Computed values

Task: estimate the LAK result for intermetallic PtIn2 (space group #225) (under biaxial strain of +1.2% in the (111) plane).
Answer: near-Fermi-level density of states (DOS, window half-width ≈ 0.2 eV) 0.382 states/eV per atom, average Fermi velocity 11.36 10⁵ m/s, E(ε) − E(0) 1.738 meV/atom and average in-plane stress (tensile positive) 1.368 GPa